{"compound": "Ni9Al7", "space_group": "Pm-3m", "system": "no spin", "method": "PBE", "shear modulus [GPa]": 62, "modulus of elasticity [GPa]": 165}
{"compound": "Yb2CH2", "space_group": "P-3m1", "method": "the free ion's multiplets", "300 K effective moment of the f-block ion in the free-ion limit [Bohr magnetons]": 4.5}
{"compound": "Sc2PtIn8", "space_group": "P4/mmm", "method": "r²SCAN", "E_form [eV/atom]": -0.44}
{"compound": "IrCuAl2", "space_group": "Cmme", "method": "r²SCAN", "magnetic moment [μB per atom]": 0.00}